DFT results

| Compound | System | Functional | Remark | Vertical level above valence band of amorphous Si3N4 (charge 0 to -1) [eV] | Relaxation energy after the vertical transition (charge 0 to -1) [eV] | Mass-weighted displacement ΔQ between the charge states (0/-1) [amu^½ Å] |
|---|---|---|---|---|---|---|
| Na interstitial near the SiO<sub>2</sub>/Si<sub>3</sub>N<sub>4</sub> interface | distance to interface 2 = 4.4 Å, in a-Si<sub>3</sub>N<sub>4</sub>, CN(N) = 4 at q = +1, CN(N) = 4 at q = -1 | HSE06 | one site in one model; a metastable level; this method missed its lab check; includes rebonding | 4.18 | 2.56 | 5.7 |